Computed values

BaMn2F6 in P-31m, (10-10) surface, ending in half a plane of BaF2 over Mn; r2SCAN+U; position of filled surface states above the valence band edge: 0.17 eV; direction-averaged surface stress (tensile positive): 0.0 N/m